At the r²SCAN-D4/SMD//B3LYP-D4 with no outer waters level, the reaction of [Pb(HO2)(H2O)4]⁺ with HO2⁻ in water yielding dissolved [Pb(HO2)(H2O2)(OH)] plus 3 H2O (ligand, in any protonation state: peroxide) (remark: the same calculation in ωB97M-V/SMD missed its lab check; the method's mean absolute error on like measurements is 8.8 log units) shows a log10 of the association constant at 25 °C of 12.3.